First-principles data

derived from HSE06 and from an estimate of the branch point (r2SCAN+rVV10) gives tellurium trioxide (TeO3) in P6322, no. 182 a shifted BPE referenced to the bottom of the conduction band of 1.460 eV.